[DFT-PBEsol] LuNaP₂O₆ in R3, rhombohedral (remark: without LO-TO splitting): top zone-centre optical mode = 1211 cm⁻¹
[DFT-HSE06] PtSr₂O₄ in Cmmm, orthorhombic: calculated band-gap energy = 2.62 eV
[OFR2] PdPtLa₂ in Fm3̄m, cubic: enthalpy of formation = -0.92 eV per atom
[DFT (LDA)] CaSrF₂ in R3̄m, rhombohedral: stiffness matrix element C33 = 88.89 GPa, stiffness matrix element C44 = 23.26 GPa, Poisson's ratio (Voigt–Reuss–Hill average) = 0.319, polycrystalline longitudinal sound velocity = 5.246 km/s, vt (polycrystal) = 2.707 km/s, Debye temperature from elastic wave velocities = 325.1 K
[SCAN] SrIn2Ag3 in P6/mmm: mean density of states in a window of roughly ±0.2 eV centred on EF = 0.424 states/eV per atom
[DFT-HSE06] Zr3NbPd8 in C2/m: enthalpy of formation = -0.85 eV per atom
[DFT-PBEsol] BiInY₆O₂ in Fm3̄m, cubic: enthalpy of formation = -1.49 eV per atom
[DFT-PBEsol] TaInO₄ in C2/m, monoclinic: calculated Eg (direct) = 3.990 eV
[DFT-r2SCAN] Zn₂Ca₃Sr in P4mm, tetragonal: lowest Γ-point phonon frequency excluding acoustic modes (imaginary reported as negative) = 45.95 cm⁻¹
[DFT-HSE06] Al₃BaSi in I4mm, tetragonal: average volume per atom = 22.4 Å3/atom
[DFT-r2SCAN] Zn₃PdBa in I4mm, tetragonal (remark: doubtful: the differences between the cells may be largely numerical noise or rounding): directionally averaged resistivity–mean free path product = 12.61 10⁻¹⁶ Ω m²
[DFT-PBEsol] Pd₃TaTi₂Ge₃ in Amm2, orthorhombic (remark: doubtful): electron-phonon interaction constant lambda = 0.269, electron mean free path at 300 K = 3.997 nm
[DFT-HSE06] Ti2RhPtIn2 in P-6m2: enthalpy of formation = -0.64 eV per atom
[DFT-PBEsol] AlGa₂YN₄ in I4̄, tetragonal: stiffness matrix element C13 = 144.1 GPa, stiffness matrix element C33 = 187.5 GPa, stiffness matrix element C44 = 86.90 GPa, Poisson's ratio (Voigt–Reuss–Hill average) = 0.341, polycrystalline longitudinal sound velocity = 6.845 km/s, vt (polycrystal) = 3.360 km/s
[DFT-r2SCAN] wurtz-stannite ZnCu₂SiS₄, uniaxial [001] strain of +2.25%: longest Zn–X distance (X = first-shell neighbor) = 2.369 Å, average lateral strain = -0.540 %
[PBEsol+DMFT] AlCoSi in P2₁/m, monoclinic: long-time d-shell moment in the paramagnet (maximum over sites) = 0.095 μ_B, largest equal-time local magnetic moment of any d shell = 1.295 μ_B, quasiparticle mass enhancement = 1.170
[PET-OMAD-S+D3(BJ) (machine-learned potential)] HfZrPtS6 in P3m1: enthalpy of formation = -1.31 eV per atom
[PET-MAD-S 1.6 (machine-learned potential)] AlLaGe₂ in P3̄m1, trigonal: polycrystalline shear modulus in the Voigt-Reuss-Hill approximation = 31.97 GPa, VRH Young's modulus = 82.26 GPa, stiffness matrix element C11 = 108.3 GPa, stiffness matrix element C12 = 48.75 GPa, stiffness matrix element C13 = 39.09 GPa, stiffness matrix element C33 = 107.7 GPa
[revPBE0] Mg₃N₂ in P6₃/mmc, hexagonal, +3% biaxial strain parallel to (0001): calculated band-gap energy = 3.03 eV; vs experiment: unstrained Mg3N2 (anti-bixbyite, Ia-3): band gap = 2.8 eV
[DFT-r2SCAN] K4SSe in R-3m (remark: doubtful): hole eff. mass (directional harmonic avg.) = 3.313 m0
[DFT-r2SCAN] GaAuZr in P6₃mc, hexagonal: unit-cell parameter a = 4.380 Å, c = 6.708 Å, density = 10.66 g cm⁻³, mean nearest-neighbour distance = 2.676 Å
[DFT-PBEsol] Co₂VTiAs₂ in P4̄m2, tetragonal: enthalpy of formation = -0.64 eV per atom
[DFT-HSE06] Pb₄S₂SeTe in Cm, monoclinic: calculated Eg (direct) = 1.532 eV
[r²SCAN50+SOC] LiHTe in P21/m (remark: doubtful: it relaxed to a cell whose proportions differ from the given one's by over 8%): calculated Eg (direct) = 4.976 eV